First-principles data

SrTe [No. 194] was studied in r2SCAN+SOC, where its spin splitting of the valence band equals 0.00 meV, its valence-band spin-splitting coefficient α equals 0.00 eV Å, its conduction-band spin splitting equals 0.00 meV and its spin-splitting strength α in the conduction band equals 0.00 eV Å.
GaTlFr2F6 [No. 225] was studied in r2SCAN+SOC, where its spin splitting of the valence band equals 0.00 meV, its valence-band spin-splitting coefficient α equals 0.00 eV Å, its conduction-band spin splitting equals 0.00 meV and its spin-splitting strength α in the conduction band equals 0.00 eV Å.
Within r2SCAN+SOC, C8H7BF4O2Si [No. 2] is found to have a spin splitting of the valence band of 0.00 meV, a valence-band spin-splitting coefficient α of 0.00 eV Å, a conduction-band spin splitting of 0.00 meV and a spin-splitting strength α in the conduction band of 0.00 eV Å.
Within r2SCAN+SOC, SnInRbCl4 [No. 107] is found to have a spin splitting of the valence band of 0.00 meV and a conduction-band spin splitting of 0.00 meV.
V2ZrPbO8 [No. 164] was studied in r2SCAN+SOC, where its spin splitting of the valence band equals 0.00 meV, its valence-band spin-splitting coefficient α equals 0.00 eV Å, its conduction-band spin splitting equals 0.00 meV and its spin-splitting strength α in the conduction band equals 0.00 eV Å.
Within r2SCAN+SOC, NH4AlBr4 [No. 88] is found to have a spin splitting of the valence band of 0.00 meV, a valence-band spin-splitting coefficient α of 0.00 eV Å, a conduction-band spin splitting of 0.00 meV and a spin-splitting strength α in the conduction band of 0.00 eV Å.
CsKNa2Se2 [P4mm] was studied in r2SCAN+SOC, where its spin splitting of the valence band equals 0.00 meV and its conduction-band spin splitting equals 0.00 meV.
Within r2SCAN+SOC, NbK2F7 [No. 14] is found to have a spin splitting of the valence band of 0.00 meV, a valence-band spin-splitting coefficient α of 0.00 eV Å, a conduction-band spin splitting of 0.00 meV and a spin-splitting strength α in the conduction band of 0.00 eV Å.
Within r2SCAN+SOC, Sn2SrCs3Br9 [No. 164] is found to have a spin splitting of the valence band of 0.00 meV, a valence-band spin-splitting coefficient α of 0.00 eV Å, a conduction-band spin-orbit splitting ΔSO of 0.42 eV, a conduction-band spin splitting of 0.00 meV and a spin-splitting strength α in the conduction band of 0.00 eV Å.
TlCs4Br5 [No. 79] was studied in r2SCAN+SOC, where its spin splitting of the valence band equals 0.00 meV and its conduction-band spin splitting equals 2 meV.
Within r2SCAN+SOC, Ba2TeS [No. 59] is found to have a spin splitting of the valence band of 0.00 meV, a valence-band spin-splitting coefficient α of 0.00 eV Å, a conduction-band spin splitting of 0.00 meV and a spin-splitting strength α in the conduction band of 0.00 eV Å.
BiPbCsI6 [No. 149] was studied in r2SCAN+SOC, where its spin splitting of the valence band equals 100 meV, its conduction-band spin splitting equals 53 meV and its spin-splitting strength α in the conduction band equals 0.42 eV Å.
Within r2SCAN+SOC, Ga2Rb4S5 [No. 2] is found to have a spin splitting of the valence band of 0.00 meV, a valence-band spin-splitting coefficient α of 0.00 eV Å, a conduction-band spin splitting of 0.00 meV and a spin-splitting strength α in the conduction band of 0.00 eV Å.
Within r2SCAN+SOC, MgCdCl4 [C2/m] is found to have a spin splitting of the valence band of 0.00 meV, a valence-band spin-splitting coefficient α of 0.00 eV Å, a conduction-band spin splitting of 0.00 meV and a spin-splitting strength α in the conduction band of 0.00 eV Å.
Within r2SCAN+SOC, NbO2F [P212121] is found to have a spin splitting of the valence band of 3 meV, a conduction-band spin splitting of 33 meV and a spin-splitting strength α in the conduction band of 0.31 eV Å.
LuAg5F8 [I-4] was studied in r2SCAN+SOC, where its spin splitting of the valence band equals 1 meV and its conduction-band spin splitting equals 0.00 meV.